We ran GFN1-xTB (tight binding) on W4S5Se3 (Cm) (Cm order with 55% unlike pairs) and found that its total energy with respect to the Cm configuration with 45% unlike-atom pairs is -0.055 meV atom⁻¹.